Simulation summary

Calculations on a Ge dangling bond (backed by three Ge) near the interface of GeO2 on Ge(110) (0.7 Å into the Ge from interface 2) with HISS (remark: one site in one model; shallow levels aren't counted) yield an energetically favored charge state with EF at the VBM of germanium of 0.00 e and a stable charge q with the Fermi energy at the bottom of the Ge conduction band of -1 e.